PW91 gives TiSn₃S₈ (R-3m) (on the lattice of ZrSn3S8) a harmonic average of the effective mass of holes over crystal directions of 1.097 m_e.
PBE gives HfSi₃C₄ (P3m1) a harmonic average of the effective mass of holes over crystal directions of 2.141 m_e.
PBEsol gives Ba₂ZrSnO₆ (P4/mmm) (remark: doubtful) a harmonic average of the effective mass of holes over crystal directions of 1.162 m_e.
PBE gives PbHgSSe (P3m1) (remark: doubtful: the gap is so narrow that the bands may be inverted) a harmonic average of the effective mass of holes over crystal directions of 0.771 m_e.
GLLB-SC gives Sc₂Ti₂O₇ (C2/m) (remark: doubtful) a harmonic average of the effective mass of holes over crystal directions of 1.893 m_e.
PBEsol gives CdAgPO4 (Cmcm) (-1% biaxial strain in the (001) plane) a harmonic average of the effective mass of holes over crystal directions of 1.454 m_e, a strain energy per atom of 1.407 meV atom⁻¹ and a mean in-plane stress (negative in compression) of -1.606 GPa.
revPBE predicts that Cu₂InAlTe₄ (I-4) has a harmonic average of the effective mass of holes over crystal directions of 0.168 m_e.
r2SCAN+D3(BJ)-ATM predicts that LiSiNO (Pca2₁) (-1.2% uniaxial strain along [010]) has a harmonic average of the effective mass of holes over crystal directions of 2.132 m_e, a strain energy per atom of 0.689 meV atom⁻¹ and a uniaxial normal stress (compression negative) of -1.987 GPa.
PBEsol predicts that Ca₂ZrTiO₆ (P4mm) (remark: doubtful) has a harmonic average of the effective mass of holes over crystal directions of 1.500 m_e.
PBEsol gives Ba₂ScGaO₄F₂ (I4/mmm) (+1% biaxial strain in the (110) plane) (remark: doubtful) a harmonic average of the effective mass of holes over crystal directions of 1.060 m_e.
PBEsol+U predicts that O3-NaCoO₂ (R-3m) (remark: doubtful) has a harmonic average of the effective mass of holes over crystal directions of 3.285 m_e.
mBJ predicts that CuGaW₂O₈ (P2) (remark: doubtful) has a harmonic average of the effective mass of holes over crystal directions of 3.110 m_e.
GLLB-SC gives an atomically thin sheet of In₂Ga₂SSe₃ (+1.5% biaxial strain in its plane) (remark: doubtful) a harmonic average of the effective mass of holes over crystal directions of 4.525 m_e.
PBE predicts that La₂CrO₆ (I-42m) (-1% biaxial strain in the (001) plane) (remark: doubtful) has a harmonic average of the effective mass of holes over crystal directions of 2.526 m_e.
LDA gives Sn3S5Se (P3m1) (-2.25% biaxial strain in the (0001) plane, other dimensions held) a harmonic average of the effective mass of holes over crystal directions of 0.525 m_e, a strain energy per atom of 12.70 meV atom⁻¹ and a mean in-plane stress (negative in compression) of -4.337 GPa.
PBE+D3(BJ) gives CdZn₂Te₃ (P6₃mc) a harmonic average of the effective mass of holes over crystal directions of 0.227 m_e.